Computed values

r2SCAN on r2SCAN+rVV10 geometries gives a surface Ge atom (bonded to 3 Ge, and to C of the adsorbate; 0.4 Å below the adsorbate-free surface's top heavy atom) beside reacted InMe3 (split into C2H6In (on Ge) and CH3 (on Ge)) on bare Ge(100) p(2×2) surface with tilted dimers (surface concentration Γ = 0.78 nm⁻²) (remark: other products may be lower) a Bader effective charge of germanium in the ground state of 0.40 e and a final-state partial charge on Ge from Bader analysis, including the charge of the core hole of 0.07 e.